Calculated properties

At the HSE06 on r²SCAN geometries level, an O atom (bonded to 2 In and 2 Ga; to 1 In and 2 Ga without the defect; 3.53 Å from the defect) at an O vacancy (charge +2; the missing O was bonded to 2 In, 1 Ga and 1 Zn; nearest metals In at 2.0 Å, Zn at 2.1 Å, Ga at 2.3 Å, In at 2.8 Å and In at 2.8 Å) in amorphous InGaZnO4 generated with a cooling rate of 3 K/ps (remark: such values missed their lab check; a learned potential made the glass; includes a lasting rearrangement of the glass) shows a ¹⁷O QCC (C_Q) of -2.52 MHz.